Computed values

SnGe2Si [Cm], ordered R3m structure with 75% unlike-atom pairs by GFN1-xTB (tight binding) -> energy per atom referenced to the Cm-ordered phase with 62% unlike pairs 31.46 meV per atom